{"compound": "NiCu2Zn", "space_group": "P4/mmm", "system": "(111) surface", "method": "the study of adsorption in HSE06+D4 (starting from r2SCAN's structures)", "energy of adsorption of oxygen from D4-corrected HSE06 [eV]": 0.83, "energy of adsorption of nitrogen from D4-corrected HSE06 [eV]": 1.22, "HSE06+D4 adsorption energy difference (N minus O) [eV]": 0.40}
{"compound": "Hf2CoSi2", "space_group": "C2/m", "system": "(20-1) surface", "method": "the study of adsorption in HSE06+D4 (starting from r2SCAN's structures)", "energy of adsorption of oxygen from D4-corrected HSE06 [eV]": -1.84}
{"compound": "ZrNb2C3", "space_group": "Immm, orthorhombic", "system": "(010) face", "method": "the study of adsorption in HSE06+D4 (starting from r2SCAN's structures)", "energy of adsorption of oxygen from D4-corrected HSE06 [eV]": 0.08}
{"compound": "Ta4AlC3 MAX phase", "system": "(10-10) face", "method": "the study of adsorption in HSE06+D4 (starting from r2SCAN's structures)", "energy of adsorption of oxygen from D4-corrected HSE06 [eV]": -2.05}
{"compound": "chalcopyrite ZnSnAs2", "space_group": "I-42d, tetragonal", "system": "(110) face", "method": "the study of adsorption in HSE06+D4 (starting from r2SCAN+rVV10's structures)", "energy of adsorption of oxygen from D4-corrected HSE06 [eV]": 1.28, "energy of adsorption of sulfur from D4-corrected HSE06 [eV]": -0.03, "HSE06+D4 adsorption energy difference (O minus S) [eV]": 1.314}
{"compound": "Sc5Hf3N8", "space_group": "R-3m, rhombohedral", "system": "(01-12) face", "method": "the study of adsorption in HSE06+D4 (starting from r2SCAN's structures)", "energy of adsorption of oxygen from D4-corrected HSE06 [eV]": -0.31}
{"compound": "ZnSiAsP", "space_group": "I212121", "system": "(102) surface, slab: large", "method": "the study of adsorption in HSE06+D4 (starting from r2SCAN's structures)", "energy of adsorption of oxygen from D4-corrected HSE06 [eV]": 0.09, "energy of adsorption of sulfur from D4-corrected HSE06 [eV]": -0.52, "HSE06+D4 adsorption energy difference (O minus S) [eV]": 0.61}
{"compound": "CdZnTe2", "space_group": "I-42d", "system": "(102) surface", "method": "the study of adsorption in HSE06+D4 (starting from r2SCAN+rVV10's structures)", "energy of adsorption of oxygen from D4-corrected HSE06 [eV]": 1.99, "energy of adsorption of sulfur from D4-corrected HSE06 [eV]": 0.57, "HSE06+D4 adsorption energy difference (O minus S) [eV]": 1.428}
{"compound": "Ta2Cu", "space_group": "I4/mcm", "system": "(211) surface", "method": "the study of adsorption in HSE06+D4 (starting from r2SCAN's structures)", "energy of adsorption of oxygen from D4-corrected HSE06 [eV]": -2.88}
{"compound": "skutterudite RhAs3", "system": "(100) face, slab: large", "method": "the study of adsorption in HSE06+D4 (starting from r2SCAN's structures)", "remark": "on one of two sides that nearly tie", "energy of adsorption of oxygen from D4-corrected HSE06 [eV]": 0.81, "HSE06+D4 adsorption energy difference (C minus O) [eV]": 2.534}
{"compound": "ScNi2Ge", "space_group": "P63/mmc", "system": "(0001) surface", "method": "the study of adsorption in HSE06+D4 (starting from r2SCAN's structures)", "energy of adsorption of oxygen from D4-corrected HSE06 [eV]": -2.88}
{"compound": "Nb5W4", "space_group": "I4/mmm, tetragonal", "system": "(110) face", "method": "the study of adsorption in HSE06+D4 (starting from r2SCAN's structures)", "energy of adsorption of oxygen from D4-corrected HSE06 [eV]": -2.41, "energy of adsorption of nitrogen from D4-corrected HSE06 [eV]": -2.51, "HSE06+D4 adsorption energy difference (N minus O) [eV]": -0.10}
{"compound": "Y2AuGe", "space_group": "Amm2, orthorhombic", "system": "(001) face", "method": "the study of adsorption in HSE06+D4 (starting from r2SCAN's structures)", "energy of adsorption of oxygen from D4-corrected HSE06 [eV]": -1.43}
{"compound": "Zr5Si3N", "space_group": "P63/mcm, hexagonal", "system": "(11-22) face", "method": "the study of adsorption in HSE06+D4 (starting from r2SCAN's structures)", "energy of adsorption of oxygen from D4-corrected HSE06 [eV]": -2.74}
{"compound": "YMoB4", "space_group": "Pbam, orthorhombic", "system": "(041) face", "method": "the study of adsorption in HSE06+D4 (starting from r2SCAN's structures)", "energy of adsorption of oxygen from D4-corrected HSE06 [eV]": -1.87, "energy of adsorption of sulfur from D4-corrected HSE06 [eV]": -2.84, "HSE06+D4 adsorption energy difference (O minus S) [eV]": 0.968}
{"compound": "V3B4", "space_group": "Immm, orthorhombic", "system": "(112) face", "method": "the study of adsorption in HSE06+D4 (starting from r2SCAN's structures)", "energy of adsorption of oxygen from D4-corrected HSE06 [eV]": -1.41}
{"compound": "Nb5Ga2Sb", "space_group": "I4/mcm, tetragonal", "system": "(213) face", "method": "the study of adsorption in HSE06+D4 (starting from r2SCAN's structures)", "energy of adsorption of oxygen from D4-corrected HSE06 [eV]": -3.08}
{"compound": "TiNiCu", "space_group": "I4mm, tetragonal", "system": "(103) face", "method": "the study of adsorption in HSE06+D4 (starting from r2SCAN's structures)", "remark": "on one of two sides that nearly tie", "energy of adsorption of oxygen from D4-corrected HSE06 [eV]": -3.13, "HSE06+D4 adsorption energy difference (N minus O) [eV]": 0.357}
{"compound": "Ta2Sn", "space_group": "I4/mmm, tetragonal", "system": "(110) face", "method": "the study of adsorption in HSE06+D4 (starting from r2SCAN's structures)", "energy of adsorption of oxygen from D4-corrected HSE06 [eV]": -1.90}
{"compound": "chalcopyrite ZnSiAs2", "space_group": "I-42d", "system": "(110) surface", "method": "the study of adsorption in HSE06+D4 (starting from r2SCAN+rVV10's structures)", "energy of adsorption of oxygen from D4-corrected HSE06 [eV]": 0.23, "energy of adsorption of sulfur from D4-corrected HSE06 [eV]": -0.31, "HSE06+D4 adsorption energy difference (O minus S) [eV]": 0.541}
{"compound": "In4AsP3", "space_group": "Amm2, orthorhombic", "system": "(010) face", "method": "the study of adsorption in HSE06+D4 (starting from r2SCAN+rVV10's structures)", "energy of adsorption of oxygen from D4-corrected HSE06 [eV]": 0.89}
{"compound": "Ti2NbGe2", "space_group": "P4/mbm, tetragonal", "system": "(221) face", "method": "the study of adsorption in HSE06+D4 (starting from r2SCAN's structures)", "energy of adsorption of oxygen from D4-corrected HSE06 [eV]": -2.904}
{"compound": "TiSn2", "space_group": "Fddd, orthorhombic", "system": "(011) face", "method": "the study of adsorption in HSE06+D4 (starting from r2SCAN's structures)", "energy of adsorption of oxygen from D4-corrected HSE06 [eV]": -0.99}
{"compound": "Y2Hf2N3", "space_group": "R-3m", "system": "(10-17) surface", "method": "the study of adsorption in HSE06+D4 (starting from r2SCAN's structures)", "energy of adsorption of oxygen from D4-corrected HSE06 [eV]": -3.581}